| Compound | System | Functional | Remark | Result |
|---|---|---|---|---|
| hexagonal GaN | interstitial Be atom complexed with a Sc-for-Ga substitution, charge +2, atom: Be with 3 N at 1.63 to 1.68 Å and 5 Ga at 2.24 to 2.57 Å, part of the defect | r2SCAN ΔSCF | such values missed their lab check, which had only other elements | Be 1s core-level binding energy shift relative to substitutional Be on the Ga site in charge state -1 2.50 eV |
| c-BN | C-for-B substitution complexed with a Be-for-B substitution, charge 0, atom: Be with 4 N at 1.64 to 1.68 Å, part of the defect | PBEsol ΔSCF on r2SCAN geometries | such values missed their lab check, which had only other elements | Be 1s core-level binding energy shift relative to substitutional Be on the B site in charge state -1 0.79 eV |